Simulation summary

Formula	Symmetry	System	Functional	Seebeck coefficient calculated with AMSET at 600 K and a hole concentration of 10¹⁹ cm⁻³ [μV/K]	Maximum p-type power factor at 600 K from AMSET [μW/(cm K²)]	p-type PF_max (AMSET, best axis, 600 K) [μW/(cm K²)]	AMSET peak σS² along the most favorable axis divided by σS² along the least favorable axis at equal p-type doping and 600 K	Maximum p-type thermoelectric figure of merit at 600 K (assumed κ<sub>L</sub>)
Ag2Ga2TeS3	C2	temperature: 600, bands: hse06, carriers: holes, doping: 19	AMSET without the carriers' screening of phonons (r2SCAN's bands fitted to HSE06's, without spin-orbit coupling)	476	5.9	7.3	1.3	0.29